SrFeGa4 in Pmma by DFT (r2SCAN) -> cell volume per atom 19.1 Å^3/atom
Sc6CuGa5 in Cmmm by DFT (r2SCAN) -> cell volume per atom 18.4 Å^3/atom
TmP (thulium phosphide) in Fm-3m by DFT (r2SCAN) -> cell volume per atom 21.7 Å^3/atom
ScZr2AgN in P4/mmm by DFT (r2SCAN) -> cell volume per atom 17.6 Å^3/atom
Mg4NiAg3 in P4/mmm by DFT (r2SCAN) -> cell volume per atom 16.9 Å^3/atom
Sr3AcRhO6 in R-3c by DFT (r2SCAN) -> cell volume per atom 15.2 Å^3/atom
K2As3 in Fmmm by r2SCAN+rVV10 -> cell volume per atom 30.8 Å^3/atom
Ba4Y2Cu5FeO14 in Cmmm by r2SCAN+U -> cell volume per atom 13.3 Å^3/atom